First-principles data

freestanding (101)-oriented tetragonal HfO2 (P42/nmc) thin film with a thickness of 6 cation layers, indexed on a 3.6 × 3.6 × 5.2 Å cell, 1×2 cell, bare, doped with 2 La for Hf and 1 O vacancy per 89 Å² cell, dopants in the second cation layer; r²SCAN on r²SCAN+rVV10 geometries (remark: not checked against measurements; the doped film is only metastable); solution energy (taking up hexagonal La2O3 and giving off monoclinic HfO2): -0.514 eV per La; change on doping in the vacuum-level step (face near the dopants minus far face): -0.10 eV
gas-phase electron-impact dissociative ionization RuH2F2 + e⁻ → F⁺ + RuH2F + 2e⁻; B2GP-PLYP-D3(BJ)//ωB97X-D3(BJ) (remark: not checked against measurements; a species has a lower, rearranged form); thermochemical threshold energy at 0 K: 22.23 eV
gas-phase dissociative ionization e⁻ + InMe2(NMe2) → InMe2 + NMe2⁺ + 2 e⁻; CCSD(T)//ωB97X-D3(BJ) (remark: not checked against measurements; a ground state's spin is unsure; the ion is taken intact, though it has a lower isomer); thermochemical threshold energy at 0 K: 11.75 eV
hydrogenated amorphous carbon (a-C:H) with 36% H (modelled as C96H54), one CH4 molecule, at one cell's bottleneck, in a ring of 17 C atoms, centred 1.57 Å from the nearest atom of the undisturbed glass, closest contact H to H 1.51 Å, at the transition state; r²SCAN+rVV10 (remark: the glass is a bond-switching model; a lower path may be missing); harmonic wavenumber of the guest with the glass held still (13th highest mode): 230 cm-1; harmonic wavenumber of the guest with the glass held still (14th highest mode): 160 cm-1